DFT results

- LiBi [P4/mmm], (110) surface, 16.5 Å film: r²SCAN+SOC work function Φ 3.71 eV
- BiMgRb [P4/nmm, no. 129]: DFT (r2SCAN) (remark: doubtful) hole eff. mass (directional harmonic avg.) 0.447 m_0
- Pt3S9SeSn2 [Cm, no. 8], sheet, 1 layer: MACE-MPA-0+D3(BJ) (machine-learned potential) cleavage energy Ecl 0.50 J m⁻²
- tetragonal silver gallium disulfide, Pt substitutional on Ag, 25% Pt: DFT (r2SCAN) total spin moment per cell 1 Bohr magnetons, largest on-site spin moment 0.533 Bohr magnetons
- CuSiY [P63/mmc, no. 194], (11-20)-oriented surface, 6.1 Å film: DFT (LDA) calculated energy gap 0.00 eV
- MnSbTi [P4/nmm, no. 129], (0 0 1)-oriented surface, 18.1 Å film: GAM density of states within about 0.2 eV of the Fermi energy 0.566 states/eV per atom
- FeNi4Zr [F-43m, no. 216]: DFT (r2SCAN) enthalpy of formation -0.27 eV per atom
- ordered Cd0.25Hg0.75S [Pm-3m, no. 221]: mTASK (remark: doubtful) extinction coefficient κ (λ = 589 nm) 0.218
- Ga3Al2P2As3 [Cm]: mBEEF calculated largest spacing between adjacent energy levels near the Fermi level 2.011 eV, calculated electronic gap between occupied and empty levels 2.011 eV
- Si5Ge4Sn [Cm], Ga substituting for Sn, 1 in 5: optB88-vdW calculated largest spacing between adjacent energy levels near the Fermi level 0.364 eV, calculated electronic gap between occupied and empty levels 0.000 eV
- LaY3Pd12 [P4/mmm], neutral Pd vacancy (site 3 of 5), 32-atom cell: DFT (r2SCAN) average outward displacement of the defect's nearest neighbors -0.010 Å, maximum host-atom displacement 0.039 Å
- V4InAlC2 [P-6m2], Ga substituting for In, 1 in 4: DFT (r2SCAN) density of states within about 0.4 eV of the Fermi energy 0.591 states/eV per atom
- CdCu2S2Se2Sn [Fmm2, no. 42]: MS0 calculated largest spacing between adjacent energy levels near the Fermi level 0.268 eV, calculated electronic gap between occupied and empty levels 0.166 eV
- CuK4P2 [R-3m, no. 166]: N12 density of states within about 0.4 eV of the Fermi energy 0.556 states/eV per atom, spin polarization near EF -26.54 %, largest on-site spin moment 0.163 Bohr magnetons
- CNTi2 [P3m1, no. 156]: hybrid DFT (HSE06) density of states within about 0.4 eV of the Fermi energy 0.246 states/eV per atom
- Ba2CaF6 [Immm, no. 71], (0 1 0)-oriented surface, 11.9 Å film: DFT (r2SCAN) average nearest-neighbor distance ⟨dNN⟩ 2.360 Å, slab thickness between the outermost nuclei 11.79 Å, minimum nearest-neighbour distance 2.168 Å